Crystal  Space group  Case  Functional  Remark  Result
LiBrO4·3H2O  P63mc  -  DFT-HSE06  -  electronic permittivity 2.39; refractive index 1.55; birefringence 0.053; reflectance below the gap 0.046; electronic polarisability 10.4 Å³ per formula unit
CsLi(NH2)2  P6222  electrons  r²SCAN + SOC  -  Seebeck coefficient at 300 K (doping 1e+18 per cm³) -397 μV/K; Seebeck coefficient at 300 K (doping 1e+19 per cm³) -206 μV/K; Seebeck coefficient at 300 K (doping 1e+20 per cm³) -66 μV/K
BaSr2(PO4)2  R-3m  holes  r²SCAN + SOC  -  Seebeck coefficient at 600 K (doping 1e+18 per cm³) 841 μV/K; Seebeck coefficient at 600 K (doping 1e+19 per cm³) 643 μV/K; Seebeck coefficient at 600 K (doping 1e+20 per cm³) 444 μV/K; Seebeck coefficient at 600 K (doping 1e+21 per cm³) 246 μV/K
GaZr2P3O12  R-3c  -  DFT-r2SCAN  has imaginary modes  electronic permittivity 3.14; refractive index 1.77; birefringence 0.063; reflectance below the gap 0.077; electronic polarisability 26.4 Å³ per formula unit; highest polar longitudinal frequency 1228 cm-1
SnCu2BaSeS3  P1  -  DFT-HSE06  -  electronic permittivity 6.05; refractive index 2.46; birefringence 0.375; reflectance below the gap 0.178; electronic polarisability 29.0 Å³ per formula unit
AsTeS2  P1  -  HSE06 + SOC  -  undoped Seebeck coefficient with scattering by density of states (900 K) -634 μV/K
sphalerite-type cadmium(II) selenide  -  n-type carriers  r²SCAN + SOC  -  Seebeck coefficient at 600 K (doping 1e+18 per cm³) -293 μV/K; Seebeck coefficient at 600 K (doping 1e+19 per cm³) -125 μV/K
CdCs3Cl5  I4/mcm  n-type carriers  r²SCAN + SOC  -  Seebeck coefficient at 600 K (doping 1e+18 per cm³) -512 μV/K; Seebeck coefficient at 600 K (doping 1e+19 per cm³) -316 μV/K; Seebeck coefficient at 600 K (doping 1e+20 per cm³) -139 μV/K; Seebeck coefficient at 600 K (doping 1e+21 per cm³) -17 μV/K
MnCo5Se8  F-43m  -  DFT-r2SCAN  -  mean phonon frequency (Co) 226 cm-1; mean phonon frequency (Mn) 190 cm-1; mean phonon frequency (Se) 175 cm-1
Li(NH3)I  Cmc21  -  r²SCAN+rVV10  -  calculated band gap 4.69 eV
monocalcium gallate  Pna21  n-type carriers  r²SCAN + SOC  -  Seebeck coefficient at 900 K (doping 1e+18 per cm³) -512 μV/K; Seebeck coefficient at 900 K (doping 1e+19 per cm³) -316 μV/K; Seebeck coefficient at 900 K (doping 1e+20 per cm³) -140 μV/K
SrBi6O4(PO4)4  P-1  -  DFT-r2SCAN  -  rms displacement at 298 K (P, a) 0.074 Å; rms displacement at 298 K (P, b) 0.077 Å; rms displacement at 298 K (P, c) 0.079 Å; rms displacement at 298 K (O, a) 0.102 Å; rms displacement at 298 K (O, b) 0.105 Å; rms displacement at 298 K (O, c) 0.102 Å